Calculated properties

DD-PBE0 on HSE06 geometries predicts that the H_i–V_N center in h-BN (at the measured lattice, charge +1, spin 1/2, about Cs symmetry, nucleus: B with 3 N at 1.42 to 1.45 Å, 2.5 Å from the atom with the most spin) (remark: this charge is never the stable one) has an isotropic ¹¹B hyperfine coupling a of 24.2 MHz, an axial ¹¹B hyperfine coupling b (A∥ = a + 2b) of 1.59 MHz, a quadrupole coupling eQVzz/h of ¹¹B of 3.75 MHz and a net spin on the atom (in its Voronoi cell) of 0.007 electrons. r2SCAN on HSE06 geometries predicts that the point defect B_i in low quartz (SiO2) (charge +2, spin 1/2, about C1 symmetry, nucleus: B with 3 O at 1.48 to 1.54 Å and 1 Si at 2.33 Å, part of the defect and with the most spin) (remark: this charge is never the stable one; in a test radical the isotropic part was over 25% off the all-electron value) has an isotropic ¹¹B hyperfine coupling a of 698 MHz and an axial ¹¹B hyperfine coupling b (A∥ = a + 2b) of 42.0 MHz. DD-PBE0 on HSE06 geometries gives the point defect B_Ge in hexagonal GeO2 (charge +1, spin 1, about C1 symmetry, nucleus: B with 4 O at 1.38 to 1.56 Å, part of the defect, 1.56 Å from the atom with the most spin) (remark: a lower, rearranged state exists) an isotropic ¹¹B hyperfine coupling a of -20.1 MHz, an axial ¹¹B hyperfine coupling b (A∥ = a + 2b) of 0.93 MHz, a quadrupole coupling eQVzz/h of ¹¹B of -1.46 MHz and a net spin on the atom (in its Voronoi cell) of -0.037 electrons. HSE06 gives the point defect B_C in 4H-SiC (P63mc) (4H polytype, charge 0, spin 1/2, on the quasi-cubic site of C, about C1 symmetry, nucleus: B with 4 Si at 1.92 to 1.99 Å, part of the defect and with the most spin) (remark: in a test radical the isotropic part was over 25% off the all-electron value) an isotropic ¹¹B hyperfine coupling a of 7.55 MHz and an axial ¹¹B hyperfine coupling b (A∥ = a + 2b) of 23.2 MHz. HSE06 gives the P_Si–B_Si center in β-Si3N4 (charge +1, spin 1/2, about C1 symmetry, nucleus: B with 4 N at 1.56 to 1.71 Å, part of the defect, 1.71 Å from the atom with the most spin) (remark: in a test radical the isotropic part was over 25% off the all-electron value) an isotropic ¹¹B hyperfine coupling a of -14.6 MHz and an axial ¹¹B hyperfine coupling b (A∥ = a + 2b) of 1.75 MHz. DD-PBE0 on HSE06 geometries predicts that the V_Si–B_Si center in Si (charge -1, spin 1, about C3v symmetry, nucleus: B with 3 Si at 2.04 Å, part of the defect, 4.16 Å from the atom with the most spin) has an isotropic ¹¹B hyperfine coupling a of -0.69 MHz, an axial ¹¹B hyperfine coupling b (A∥ = a + 2b) of -0.32 MHz, a quadrupole coupling eQVzz/h of ¹¹B of 3.99 MHz and a net spin on the atom (in its Voronoi cell) of -0.002 electrons. PBEsol on HSE06 geometries gives B on Ga's site next to interstitial N in wurtzite GaN (P63mc) (charge +2, spin 1/2, about Cs symmetry, nucleus: B with 3 N at 1.45 to 1.47 Å, part of the defect, 1.45 Å from the atom with the most spin) an isotropic ¹¹B hyperfine coupling a of -13.9 MHz, an axial ¹¹B hyperfine coupling b (A∥ = a + 2b) of 2.20 MHz, a quadrupole coupling eQVzz/h of ¹¹B of 3.85 MHz and a net spin on the atom (in its Voronoi cell) of -0.003 electrons.